Calculated properties

DFT (r2SCAN) run on Al₂InF₉ [P321] finished: centroid of the In-projected phonon DOS = 191 cm^-1, centroid of the Al-projected phonon DOS = 458 cm^-1, centroid of the F-projected phonon DOS = 336 cm^-1
DFT (r2SCAN) run on TiAl3-type Pd₃V finished: centroid of the V-projected phonon DOS = 177 cm^-1, centroid of the Pd-projected phonon DOS = 146 cm^-1
r2SCAN+U run on VNaRb₂OF₅ [I4mm] finished: centroid of the Rb-projected phonon DOS = 91 cm^-1, centroid of the Na-projected phonon DOS = 206 cm^-1, centroid of the V-projected phonon DOS = 353 cm^-1, centroid of the O-projected phonon DOS = 426 cm^-1, centroid of the F-projected phonon DOS = 265 cm^-1
DFT (r2SCAN) run on NaBH4 [P42/nmc] finished: centroid of the Na-projected phonon DOS = 129 cm^-1, centroid of the B-projected phonon DOS = 558 cm^-1, centroid of the H-projected phonon DOS = 1306 cm^-1
r2SCAN+rVV10 run on Al₂SrSe₂S₂ [Cccm] finished: centroid of the Sr-projected phonon DOS = 100 cm^-1, centroid of the Al-projected phonon DOS = 325 cm^-1, centroid of the Se-projected phonon DOS = 146 cm^-1, centroid of the S-projected phonon DOS = 244 cm^-1
r2SCAN+U run on Fe3(O2)4(PO4)2 [C2/m] finished: centroid of the Fe-projected phonon DOS = 208 cm^-1, centroid of the P-projected phonon DOS = 619 cm^-1, centroid of the O-projected phonon DOS = 444 cm^-1
DFT (r2SCAN) run on GaHg₂AgS₄ [I-42m] finished: centroid of the Ag-projected phonon DOS = 67 cm^-1, centroid of the Hg-projected phonon DOS = 54 cm^-1, centroid of the Ga-projected phonon DOS = 177 cm^-1, centroid of the S-projected phonon DOS = 249 cm^-1
DFT (r2SCAN) run on SnMgF₄ [P-1] finished: centroid of the Mg-projected phonon DOS = 338 cm^-1, centroid of the Sn-projected phonon DOS = 110 cm^-1, centroid of the F-projected phonon DOS = 270 cm^-1
r2SCAN+U run on MoZrBa₂O₆ [I4/mmm] finished: centroid of the Ba-projected phonon DOS = 102 cm^-1, centroid of the Zr-projected phonon DOS = 234 cm^-1, centroid of the Mo-projected phonon DOS = 249 cm^-1, centroid of the O-projected phonon DOS = 377 cm^-1
r2SCAN+rVV10 run on MoO2F2 [Cmcm] finished: centroid of the Mo-projected phonon DOS = 291 cm^-1, centroid of the O-projected phonon DOS = 476 cm^-1, centroid of the F-projected phonon DOS = 335 cm^-1
r2SCAN+rVV10 run on ordered Mg₀.₅Hg₀.₅Se [Cm] finished: centroid of the Mg-projected phonon DOS = 248 cm^-1, centroid of the Hg-projected phonon DOS = 58 cm^-1, centroid of the Se-projected phonon DOS = 140 cm^-1
DFT (r2SCAN) run on Ir₂CaO₆ [Pnma] finished: centroid of the Ca-projected phonon DOS = 219 cm^-1, centroid of the Ir-projected phonon DOS = 187 cm^-1, centroid of the O-projected phonon DOS = 441 cm^-1
r2SCAN+U run on NiSm₂BaO₅ [Immm] finished: centroid of the Ba-projected phonon DOS = 87 cm^-1, centroid of the Sm-projected phonon DOS = 152 cm^-1, centroid of the Ni-projected phonon DOS = 222 cm^-1, centroid of the O-projected phonon DOS = 365 cm^-1
DFT (r2SCAN) run on GaLi₃Cs₂O₄ [Ibam] finished: centroid of the Cs-projected phonon DOS = 74 cm^-1, centroid of the Li-projected phonon DOS = 425 cm^-1, centroid of the Ga-projected phonon DOS = 244 cm^-1, centroid of the O-projected phonon DOS = 365 cm^-1
r2SCAN+rVV10 run on VPt₂S₆ [P-1] finished: mean phonon frequency = 242 cm^-1, Debye temperature from the mean phonon frequency = 465 K, largest gap in the phonon spectrum = 29 cm^-1, ZPVE = 45.1 meV per atom, specific heat at constant volume at 298 K = 0.312 J/g·K
DFT (r2SCAN) run on Ga₅P₃Se₃ [Pmm2] finished: centroid of the Ga-projected phonon DOS = 178 cm^-1, centroid of the P-projected phonon DOS = 320 cm^-1, centroid of the Se-projected phonon DOS = 151 cm^-1
DFT (r2SCAN) run on SrBiO₅N [Cm] finished: centroid of the Sr-projected phonon DOS = 135 cm^-1, centroid of the Bi-projected phonon DOS = 117 cm^-1, centroid of the N-projected phonon DOS = 935 cm^-1, centroid of the O-projected phonon DOS = 429 cm^-1
DFT (r2SCAN) run on YNaP₂O₇ [P2₁] finished: centroid of the Na-projected phonon DOS = 162 cm^-1, centroid of the Y-projected phonon DOS = 187 cm^-1, centroid of the P-projected phonon DOS = 647 cm^-1, centroid of the O-projected phonon DOS = 507 cm^-1
r2SCAN+U run on double perovskite ReCoBa₂O₆ finished: centroid of the Ba-projected phonon DOS = 108 cm^-1, centroid of the Co-projected phonon DOS = 180 cm^-1, centroid of the Re-projected phonon DOS = 197 cm^-1, centroid of the O-projected phonon DOS = 376 cm^-1
r2SCAN+rVV10 run on UBa₂Cs₃Se₆ [C2/m] finished: centroid of the Cs-projected phonon DOS = 56 cm^-1, centroid of the Ba-projected phonon DOS = 88 cm^-1, centroid of the U-projected phonon DOS = 111 cm^-1, centroid of the Se-projected phonon DOS = 117 cm^-1
DFT (r2SCAN) run on NaErO2 [R-3m] finished: centroid of the Na-projected phonon DOS = 191 cm^-1, centroid of the Er-projected phonon DOS = 146 cm^-1, centroid of the O-projected phonon DOS = 392 cm^-1
DFT (r2SCAN) run on VCaNaO₄ [Cmcm] finished: centroid of the Na-projected phonon DOS = 171 cm^-1, centroid of the Ca-projected phonon DOS = 218 cm^-1, centroid of the V-projected phonon DOS = 423 cm^-1, centroid of the O-projected phonon DOS = 419 cm^-1
r2SCAN+rVV10 run on SrYAgTe3 [P21/m] finished: centroid of the Ag-projected phonon DOS = 81 cm^-1, centroid of the Sr-projected phonon DOS = 97 cm^-1, centroid of the Y-projected phonon DOS = 130 cm^-1, centroid of the Te-projected phonon DOS = 99 cm^-1
DFT (r2SCAN) run on Cu2NiSiS4 [Fmm2] finished: centroid of the Cu-projected phonon DOS = 128 cm^-1, centroid of the Ni-projected phonon DOS = 160 cm^-1, centroid of the Si-projected phonon DOS = 368 cm^-1, centroid of the S-projected phonon DOS = 286 cm^-1
DFT (r2SCAN) run on V₂Ta₂C₃ [C2/m] finished: centroid of the Ta-projected phonon DOS = 152 cm^-1, centroid of the V-projected phonon DOS = 290 cm^-1, centroid of the C-projected phonon DOS = 643 cm^-1
DFT (r2SCAN) run on Ga₂MgSc₂ [P4/mbm] finished: centroid of the Sc-projected phonon DOS = 177 cm^-1, centroid of the Mg-projected phonon DOS = 214 cm^-1, centroid of the Ga-projected phonon DOS = 149 cm^-1
r2SCAN+rVV10 run on Mg3BiSb [P21/m] finished: centroid of the Mg-projected phonon DOS = 202 cm^-1, centroid of the Bi-projected phonon DOS = 68 cm^-1, centroid of the Sb-projected phonon DOS = 100 cm^-1
DFT (r2SCAN) run on VSrTeO₆ [P-31c] finished: centroid of the Sr-projected phonon DOS = 120 cm^-1, centroid of the V-projected phonon DOS = 314 cm^-1, centroid of the Te-projected phonon DOS = 239 cm^-1, centroid of the O-projected phonon DOS = 446 cm^-1
r2SCAN+rVV10 run on H₆O₂ZrF₆ [C2/c] finished: centroid of the Zr-projected phonon DOS = 245 cm^-1, centroid of the O-projected phonon DOS = 479 cm^-1, centroid of the H-projected phonon DOS = 1639 cm^-1, centroid of the F-projected phonon DOS = 299 cm^-1
DFT (r2SCAN) run on InAuLa [P-62m] finished: centroid of the La-projected phonon DOS = 97 cm^-1, centroid of the Au-projected phonon DOS = 73 cm^-1, centroid of the In-projected phonon DOS = 104 cm^-1
DFT (r2SCAN) run on RuIrO4 [I41md] finished: mean phonon frequency = 434 cm^-1, Debye temperature from the mean phonon frequency = 833 K, largest gap in the phonon spectrum = 74 cm^-1, ZPVE = 80.8 meV per atom, specific heat at constant volume at 298 K = 0.289 J/g·K
DFT (r2SCAN) run on CsCOF₃ [P2₁/c] finished: centroid of the Cs-projected phonon DOS = 57 cm^-1, centroid of the C-projected phonon DOS = 908 cm^-1, centroid of the O-projected phonon DOS = 524 cm^-1, centroid of the F-projected phonon DOS = 321 cm^-1